- SrPd2GaSn (P4/nmm): DFT (r2SCAN) unscreened Drude plasma energy 4.88 eV, minimum unscreened ħω_p over polarizations 4.09 eV, energy of the lowest plasmon mode 11.55 eV, plasmonic quality factor −ε$_{1}$/ε$_{2}$ at 633 nm 0.95, solar absorptance of an opaque sample 31 %, luminous transmittance of a 10 nm thick film 42 %
- LaMg2AuGe (I4mm): DFT (r2SCAN) optical absorption per unit volume of a small spherical particle in water between 400 and 700 nm 16 μm²/μm³, optical absorption per unit volume of a small spherical particle in water between 700 and 1350 nm 4.4 μm²/μm³